First-principles data

At the r2SCAN+rVV10 with HSE06 band edges level, AgCuS (100) [Cmcm] on a Cu2CdSiSe4 (010) [Pmn21] substrate shows a VBO (AgCuS − Cu2CdSiSe4) of 0.580 eV and a CBO (AgCuS − Cu2CdSiSe4) of 0.135 eV.
At the r2SCAN+rVV10 level, a film of TeO2 (100) [P41212] on RbHoO2 (10-14) [R-3m], lattice match 2 shows a W_sep of 1.04 J m-2, a closest atomic contact across the interface of 2.02 Å and an interfacial dipole shift of 1.26 eV.
At the r2SCAN+rVV10 level, Bi2Se3/HfSeS bilayer shows a binding energy Eb of 13.4 meV/Å², an interlayer distance of 3.37 Å and a dipole-induced potential step at the interface of -0.0237 eV.
According to r2SCAN+rVV10, Fm-3m PbSe(110) on P21/c Sr2B2O5(001) has a W_sep of 0.553 J m-2, a closest atomic contact across the interface of 2.42 Å and an interfacial dipole shift of 1.52 eV.
At the r2SCAN level, the rhombohedral Al2S6Zn3(01-12) surface in R3 shows a surface energy of 0.72 J m-2.
At the r2SCAN+rVV10 level, an Au (111) coating on Hf-ended orthorhombic perovskite-structured SrHfO3 (101) shows an interfacial distance of 2.31 Å.
At the a dielectric-dependent hybrid + SOC level, β-Al1.25In0.5Ga0.25O3/β-Al1.5In0.5O3 on β-Ga2O3(001) (remark: this method failed a lab check: barrier for holes) shows a VBO (β-Al1.25In0.5Ga0.25O3 − β-Al1.5In0.5O3) of 0.155 eV.
According to r2SCAN, CaZnOS in P63mc has a bulk modulus K of 78 GPa.
At the r2SCAN+rVV10 level, P63/mmc Mo2GaC(10-10) on F-43m ZrCoBi(110) shows a closest atomic contact across the interface of 2.34 Å and an interfacial dipole shift of 0.445 eV.
At the r2SCAN+rVV10 with HSE06 band edges level, Rh(001) on Ta2O5(100) (B-type pentoxide structure) shows an n-type SBH of 1.36 eV.
At the r2SCAN+rVV10 with HSE06 band edges level, KAgO (110) [I4/mmm] on an AlInN2 (110) [Pmc21] [wurtzite (10-10)] substrate shows a VBO (KAgO − AlInN2) of -1.19 eV and a CBO (KAgO − AlInN2) of -0.744 eV.
At the r2SCAN+rVV10 level, P-3m1 MgBr2(0001) on F-43m AlAs(110) shows a W_sep of 0.172 J m-2, a closest atomic contact across the interface of 3.73 Å and an interfacial dipole shift of -0.0832 eV.
At the r2SCAN+rVV10 level, a RuAl (110) coating on ZrO2 (101) (tetragonal zirconia type) shows an interfacial distance of 1.28 Å.
According to r2SCAN+rVV10 with HSE06 band edges, a film of CuTe (001) [Pmmn] on La2Hf2O7 (110) [Fd-3m] (remark: this method failed a lab check: a barrier's change between two metals on one substrate) has an n-type SBH of 3.68 eV and a p-type SBH of 2.23 eV.
At the r2SCAN+rVV10 level, a film of SrTiO3 (110) [Pm-3m] on CdZnTe2 (100) [P-4m2] [zincblende (110)] shows a W_sep of 0.410 J m-2, a closest atomic contact across the interface of 1.93 Å and an interfacial dipole shift of -0.580 eV.
At the r2SCAN+rVV10 level, a film of Li3TaO4 (001) [C2/c] on LiF (100) [Fm-3m] shows a W_sep of 0.384 J m-2, a closest atomic contact across the interface of 2.07 Å and an interfacial dipole shift of 0.736 eV.
According to r2SCAN+rVV10 with HSE06 band edges, MgSe (100) [Fm-3m] on a MgO2H2 (0001) [P-3m1] substrate has a VBO (MgSe − MgO2H2) of 0.298 eV and a CBO (MgSe − MgO2H2) of -3.71 eV.
According to r2SCAN+rVV10 with HSE06 band edges, monolayer MoSi2N4 on Pb(100) (remark: this method failed a lab check: a barrier's change between two contacts, against spectra) has an n-type SBH of 0.177 eV and a p-type SBH of 2.20 eV.
At the r2SCAN+rVV10 level, a film of ZnTe (110) [F-43m] on Pb3O4 (100) [Pbam] shows a W_sep of 0.291 J m-2, a closest atomic contact across the interface of 2.02 Å and an interfacial dipole shift of 0.428 eV.
At the r2SCAN+rVV10 level, a film of Ba3P2O8 (0001) [R-3m] on Ge (100) [Fd-3m] shows a W_sep of 0.341 J m-2, a closest atomic contact across the interface of 2.00 Å and an interfacial dipole shift of -2.13 eV.
At the r2SCAN+rVV10 with HSE06 band edges level, a film of V (110) [Im-3m] on HoNiSb (110) [F-43m] (remark: this method failed a lab check: a barrier's change between two metals on one substrate; 4f levels left out) shows an n-type SBH of 0.153 eV and a p-type SBH of 0.261 eV.
According to r2SCAN+rVV10 with HSE06 band edges, Fm-3m CaF2(111) on Cmcm BaPdS2(010) has a VBO (CaF2 − BaPdS2) of -5.23 eV and a CBO (CaF2 − BaPdS2) of 3.06 eV.
At the r2SCAN level, Ge (110) with a Hf2Si overlayer shows an interface energy E_int of 0.627 J m-2.
According to r2SCAN, the tetragonal ordered Hf0.5Zr0.5N(0 0 1) surface in P4/mmm has a surface energy of 1.62 J m-2.
According to r2SCAN+rVV10, a film of GaAs (110) [F-43m] on RbCaF3 (110) [Pm-3m] has a W_sep of 0.813 J m-2, a closest atomic contact across the interface of 1.93 Å and an interfacial dipole shift of 1.15 eV.
According to r2SCAN+rVV10, a film of Mn2Au (110) [I4/mmm] on CuI (10-10) [P63mc] (remark: this method failed a lab check: work of separation) has a W_sep of 0.945 J m-2.
At the r2SCAN level, the Au3Pd–ZrO2 interface (remark: a learned potential made the glass; this method failed a lab check: effective work function on HfO₂) shows an effective work function of the metal on the dielectric of 4.99 eV.
At the r2SCAN+rVV10 with HSE06 band edges level, LaCuOSe (101) [P4/nmm] on an Y2SiO5 (11-1) [C2/c] substrate shows a VBO (LaCuOSe − Y2SiO5) of 3.44 eV and a CBO (LaCuOSe − Y2SiO5) of -0.494 eV.
At the r2SCAN+rVV10 with HSE06 band edges level, Rb2PtC2 (10-10) [P-3m1] on a Si (110) [Fd-3m] substrate, lattice match 3 shows a VBO (Rb2PtC2 − Si) of 0.415 eV and a CBO (Rb2PtC2 − Si) of 0.787 eV.
At the a dielectric-dependent hybrid + SOC level, the SrZrxSn1−xO3 (x = 0.25)/Ba0.5Ca0.5Hf0.75Ge0.25O3 heterojunction grown on Ba0.5Ca0.5Hf0.75Ge0.25O3(001) shows a VBO (SrZr0.25Sn0.75O3 − Ba0.5Ca0.5Hf0.75Ge0.25O3) of -0.209 eV, a computed energy gap of SrZr0.25Sn0.75O3 of 5.49 eV and a computed energy gap of Ba0.5Ca0.5Hf0.75Ge0.25O3 of 6.20 eV.
At the r2SCAN+rVV10 level, a film of Bi4Te3 (10-14) [R-3m] on AlSb (111)B [F-43m] shows a W_sep of 0.763 J m-2, a closest atomic contact across the interface of 2.62 Å and an interfacial dipole shift of -0.355 eV.
At the r2SCAN+rVV10 with HSE06 band edges level, a Sb (0001) coating on rock salt-structured NaCl (001) shows an n-type SBH of 3.55 eV.